Computed values

Within r²SCAN+rVV10, a slab model of the tetragonal Hf0.5Zr0.5O2 (101) surface (P42/nmc, free-standing, 6 cation layers) (indexed on a 3.6 × 3.6 × 5.2 Å cell, Hf and Zr in alternate planes, bare, doped with 1 N for O and 1 F for O per 45 Å² cell, dopants in the middle layers) (remark: not checked against measurements; the doped film is only metastable; the k-mesh can miss a band edge) is found to have an ionization potential (IP) at the face with the higher vacuum level of 7.14 eV, an ionization potential (IP) at the face with the lower vacuum level of 6.98 eV, a χ (face with higher E_vac) of 2.82 eV, an E_vac − E_CBM on the side where the vacuum level is lower of 2.66 eV and a theoretical VBM–CBM gap (counting any surface states) of 4.32 eV.